DFT results

1. trigonal ZrSn3S7Se (P3m1, no. 156), neutral Sn monovacancy (site 2 of 3), 36 atoms per supercell: HSE06+D3(BJ) calculated gap between filled and empty levels 0.548 eV
2. orthorhombic Cu2CdSiS2Se2 (Fmm2, no. 42), (110) surface plane, 13.9 Å slab: MACE-MPA-0 (machine-learned potential) surface energy 0.49 J/m2
3. monoclinic Y4N2Te3 (C2/m, no. 12), (010) surface plane, 6.1 Å slab: GGA-PBEsol calculated smallest direct gap 0.472 eV
4. monoclinic Sr4CdCuP2As2 (Cm, no. 8): GGA-PBEsol formation energy -0.88 eV/atom
5. C54 TiSi2 (Fddd, no. 70), Pb incorporated on the Ti sublattice, substituted fraction x = 1/12: r²SCAN density of states within about 0.4 eV of the Fermi level 0.366 states/eV per atom
6. tetragonal Sc2PdAu (P4/mmm, no. 123), neutral Sc-on-Au antisite, 32-atom supercell, referenced to the pure elements: GGA-PBEsol formation energy 1.98 eV
7. trigonal CrSCl (P3m1, no. 156), two-dimensional (2D) nanosheet, 3L: HLE17 largest spin moment on one atom 3.426 μB
8. SrCuO2 (Cmcm), Ag substituting for Sr, 1 in 8: BEEF-vdW density of states within about 0.4 eV of the Fermi level 0.174 states/eV per atom
9. SnGeIn4Te8 (C2/m): r2SCAN+rVV10 mean spacing of the layers 13.63 Å
10. tetragonal BaMg8Al4 (I4/mmm, no. 139), Ca incorporated on the Mg sublattice (10-fold site), substituted fraction x = 1/32: MS-PBEl (remark: doubtful: it includes the strain energy of another functional's geometry) substitution energy 0.35 eV
11. trigonal Zr2Ni4GaSb (P-3m1, no. 164), (10-10) surface plane, 7.1 Å slab: HSE density of states within about 0.2 eV of the Fermi level 0.441 states/eV per atom
12. tetragonal ordered InP0.5As0.5 (P4/mmm, no. 123), Se incorporated on the As sublattice, substituted fraction x = 1/8: HSEsol density of states within about 0.4 eV of the Fermi level 0.369 states/eV per atom
13. BaSr8Ca4, (100) film, about 7 Å thick (on the ordered crystal's own axes), with Li for the outermost Ca: HISS (remark: doubtful) density of states within about 0.2 eV of the Fermi level 0.880 states/eV per atom
14. rhombohedral ordered ScTe0.5S0.5 (R3m, no. 160), (11-20) surface plane, 7.5 Å slab: PET-OMAD-S (machine-learned potential) surface energy 1.03 J/m2
15. orthorhombic Ta4V2MnCo5 (Amm2, no. 38): r²SCAN density 12.29 g/cm³, mean distance to the nearest neighbour 2.494 Å, lattice constant a 7.701 Å, lattice constant b 4.891 Å, lattice constant c 8.433 Å, mean distance from Mn to its 12 nearest neighbours 2.637 Å
16. NbPd, (101)-oriented film, ~9 Å slab cut parallel to {111} of the cubic parent structure, with Mn occupying the outermost Nb sites: PBEsol+SOC magnetic moment 1.02 μB/atom